First-principles data

orthorhombic TlInF$_6$ in Pmn2$_1$ by DD-r2SCANH with spin-orbit coupling -> excess of the least direct gap over the band gap by DD-r2SCANH 0.00 eV
NaSbTe2 in R-3m by DD-r2SCANH with spin-orbit coupling -> excess of the least direct gap over the band gap by DD-r2SCANH 0.16 eV
trigonal KCd$_6$ScTe$_8$ in P$\bar{3}$m1 by DD-r2SCANH with spin-orbit coupling -> excess of the least direct gap over the band gap by DD-r2SCANH 0.15 eV
orthorhombic ordered Ge$_{0.5}$Si$_{0.5}$O$_2$ in Cmmm by DD-r2SCANH with spin-orbit coupling -> excess of the least direct gap over the band gap by DD-r2SCANH 0.00 eV
monoclinic Hg$_3$V$_2$O$_6$ in C2/m by DD-r2SCANH with spin-orbit coupling -> excess of the least direct gap over the band gap by DD-r2SCANH 0.00 eV
monoclinic calcium carbonate in Cc by DD-r2SCANH -> excess of the least direct gap over the band gap by DD-r2SCANH 0.05 eV
orthorhombic KSi$_3$As$_3$ in Cmc2$_1$ by DD-r2SCANH with spin-orbit coupling -> excess of the least direct gap over the band gap by DD-r2SCANH 0.04 eV
famatinite In$_{0.25}$Ga$_{0.75}$As by DD-r2SCANH with spin-orbit coupling -> excess of the least direct gap over the band gap by DD-r2SCANH 0.00 eV
Zr3TiO8 in I-42m by DD-r2SCANH with spin-orbit coupling -> excess of the least direct gap over the band gap by DD-r2SCANH 0.10 eV
monoclinic NaAsSe$_2$ in Cc by DD-r2SCANH with spin-orbit coupling -> excess of the least direct gap over the band gap by DD-r2SCANH 0.07 eV
MgTi(PO4)2 in C2/m by DD-r2SCANH -> excess of the least direct gap over the band gap by DD-r2SCANH 0.01 eV
tetragonal BeGa$_2$Se$_4$ in I$\bar{4}$ by DD-r2SCANH with spin-orbit coupling -> excess of the least direct gap over the band gap by DD-r2SCANH 0.00 eV
monoclinic SbSe$_2$ in C2/m by DD-r2SCANH with spin-orbit coupling -> excess of the least direct gap over the band gap by DD-r2SCANH 0.08 eV
monoclinic HfNbONS$_2$ in P2$_1$ by DD-r2SCANH with spin-orbit coupling -> excess of the least direct gap over the band gap by DD-r2SCANH 0.17 eV
K2NaSbSe2S2 in Fmm2 by DD-r2SCANH with spin-orbit coupling -> excess of the least direct gap over the band gap by DD-r2SCANH 0.00 eV
orthorhombic sodium trisulfide in Cmcm by DD-r2SCANH -> excess of the least direct gap over the band gap by DD-r2SCANH 0.21 eV
CsRbMgGeTe4 in C2 by DD-r2SCANH with spin-orbit coupling -> excess of the least direct gap over the band gap by DD-r2SCANH 0.18 eV
monoclinic KVMoO$_6$ in Cc by DD-r2SCANH with spin-orbit coupling -> excess of the least direct gap over the band gap by DD-r2SCANH 0.33 eV
cubic ordered Sn$_{0.5}$Ge$_{0.5}$Br$_4$ in F$\bar{4}$3m by DD-r2SCANH with spin-orbit coupling -> excess of the least direct gap over the band gap by DD-r2SCANH 0.00 eV
InAl3Sb4 in P-43m by DD-r2SCANH with spin-orbit coupling -> excess of the least direct gap over the band gap by DD-r2SCANH 0.00 eV
InGa2P3 in Imm2 by DD-r2SCANH with spin-orbit coupling -> excess of the least direct gap over the band gap by DD-r2SCANH 0.04 eV
cubic ordered In$_{0.5}$Ga$_{0.5}$F$_3$ in Pn$\bar{3}$ by DD-r2SCANH with spin-orbit coupling -> excess of the least direct gap over the band gap by DD-r2SCANH 0.00 eV
tetragonal ordered Hf$_{0.75}$Ti$_{0.25}$O$_2$ in I$\bar{4}$2m by DD-r2SCANH with spin-orbit coupling -> excess of the least direct gap over the band gap by DD-r2SCANH 0.17 eV
monoclinic Be$_2$Al$_2$O$_5$ in Cm by DD-r2SCANH -> excess of the least direct gap over the band gap by DD-r2SCANH 0.10 eV